lithium calcium chloride Li$_{6}$CaCl$_{8}$ (No. 225) | DFT-LDA | volume: 17.3 Å³ per atom
Cr$_{3}$C$_{2}$N (No. 189), +1.6% biaxial strain in the (0001) plane | PET-MAD-S 1.6 (machine-learned potential) | volume: 8.3 Å³ per atom
2H-GaS, +3% biaxial strain in the (0001) plane | r²SCAN+D3(BJ) | lowest optical phonon at the zone centre (negative if imaginary): 23.36 cm⁻¹
Ti$_{4}$HfCN$_{4}$ (No. 160), -1.5% biaxial strain in the (0001) plane | DFT (PBEsol) | volume: 9.7 Å³ per atom